Computed values

With PBEsol, we obtain for diffusion of Mg in the plane of the coincidence interface of Rh(111) with Si-terminated 3C-SiC(111) (matched at 4:3 surface cells, rotated by 30°, SiC strained by 0.7% and 0.7%) (remark: the same calculation in r2SCAN missed its lab check; an idealized interface) an activation energy for migration of the Mg–vacancy pair on Rh sites along [1̄01] of 1.92 eV and an activation energy for migration of the Mg–vacancy pair on Rh sites along [12̄1] of 1.92 eV.